Computed values

| formula | symmetry | case | method | remark | result |
|---|---|---|---|---|---|
| nadorite (PbSbO₂Cl) | - | (100) slab, 8.5 Å thick | PET-OMat-S (machine-learned potential) | - | surface energy per unit area 0.53 J/m² |
| CoAsS | P213 | - | PBE | doubtful: it includes the strain energy of another functional's geometry | formation enthalpy -0.44 eV per atom |
| orthorhombic AlGa₂N₃ | Imm2 | neutral vacant N site (Va_N) (next to 1 Al and 3 Ga), supercell size: 30 atoms | r²SCAN | - | net μ_spin per cell 1 Bohr magnetons; maximum local spin moment 0.059 Bohr magnetons |
| trigonal Pb₃C₂Ge(112̄0) surface | P3m1 | 5.9 Å thick | r²SCAN | - | electron affinity χ 3.71 eV |